First-principles data

formula; symmetry; theory; result
CsZr8W60Bi8; P4/mmm; r2SCAN+rVV10; "average surface energy of the equilibrium crystal shape 0.55 J m⁻²; proportion of the equilibrium particle surface occupied by the dominant facet type 87 %; flatness of the Wulff construction 11.93; particle elongation (Gibbs–Wulff construction) 1; degree of sphericity of the equilibrium crystal habit 0.40"
Ru6Ni3Ca3KP9; Fmmm; r2SCAN meta-GGA; "average surface energy of the equilibrium crystal shape 0.60 J m⁻²; proportion of the equilibrium particle surface occupied by the dominant facet type 69 %; flatness of the Wulff construction 5.05; particle elongation (Gibbs–Wulff construction) 1; degree of sphericity of the equilibrium crystal habit 0.63; formation energy at a particle size of 5 nm -0.751 eV per atom"